First-principles data

## Na3PS2Se2 [Cc, #9], P1 site ordering
GGA-PBEsol results
remark: doubtful: the cells may differ in a second way, such as a distortion that only some of them made, so their differences needn't come from the stated change
total energy with respect to the Fmm2-ordered phase: 1.999 meV atom⁻¹

## Al2As3In2P [P1, #1]
r2SCAN+rVV10 results
remark: doubtful: it includes the strain energy of another functional's geometry
total energy with respect to the Fmm2-ordered phase: 0.705 meV atom⁻¹

## Ga4S2SeTe [Ama2, #40]
LDA results
remark: doubtful: it includes the strain energy of another functional's geometry
total energy with respect to the Fmm2-ordered phase: -8.554 meV atom⁻¹

## CrN4Nb2W [Pmm2, #25]
LAK results
remark: doubtful: it includes the strain energy of another functional's geometry
total energy with respect to the Fmm2-ordered phase: 28.93 meV atom⁻¹

## Al2As2GaInSb2 [Pm, #6]
GGA-PBE results
total energy with respect to the Fmm2-ordered phase: 4.413 meV atom⁻¹

## Mg6As2BiSb [C2]
GGA-PBEsol results
remark: doubtful: it includes the strain energy of another functional's geometry
total energy with respect to the Fmm2-ordered phase: -16.42 meV atom⁻¹